Within r²SCAN+rVV10 + transition-state theory with a kT/h prefactor, Si DB with Si_2O backbonding near the HfSiO4/Si(001) interface (0.7 Å into the Si from interface 1, the upper (001) face of Si against HfSiO4, total charge 0, reaction: Si• + H2O → Si-OH + H) (remark: one path at one site in one model; the released atom ends up bonded, not free; more than one step, with one saddle converged; not checked against measurements) is found to have a log10 of the zero-point-corrected reverse rate per second (at 125 °C) of 1.1 and a log10 of the zero-point-corrected reverse rate per second (at 400 °C) of 6.2.
Within LC-ωPBE + transition-state theory with a kT/h prefactor, a Ge dangling bond (backed by three Si) near the interface of SiO2 on relaxed Si0.75Ge0.25(001) (0.5 Å into the Si0.75Ge0.25 from interface 2, total charge 0, reaction: Ge• + HF → Ge-F + H) (remark: one path at one site in one model; the released atom ends up bonded, not free; the products have a lower arrangement; not checked against measurements) is found to have a log10 of the zero-point-corrected reverse rate per second (at 125 °C) of -6.4 and a log10 of the zero-point-corrected reverse rate per second (at 400 °C) of 1.7.
an unsaturated bond on a Ga atom bonded to three As atoms, close to the interface of Al2O3 on In0.5Ga0.5As(110) (1.2 Å into the In0.5Ga0.5As from interface 1, the upper (110) face of In0.5Ga0.5As against Al2O3, total charge -1, reaction: Ga-H + H in a bond of the channel → bare Ga + H2) was studied in HSE06 + transition-state theory with a kT/h prefactor (remark: one path at one site in one model; the atom ends bonded to another, not bare; the bonds that change differ from those named; not checked against measurements), where its log10 of the zero-point-corrected reverse rate per second (at 125 °C) equals 1.4 and its log10 of the zero-point-corrected reverse rate per second (at 400 °C) equals 6.4.
a Si dangling bond bonded back to two Si atoms and one O atom near the interface between SiO2 and Si(001), model 3 (0.7 Å into the Si from interface 2, total charge 0, reaction: Si• + H2O → Si-OH + H) was studied in LC-ωPBE + transition-state theory with a kT/h prefactor (remark: one path at one site in one model; the bonds that change differ from those named; the released atom ends up bonded, not free; only one step of a longer route, starting from an intermediate; not checked against measurements), where its log10 of the zero-point-corrected reverse rate per second (at 125 °C) equals 0.1 and its log10 of the zero-point-corrected reverse rate per second (at 400 °C) equals 5.6.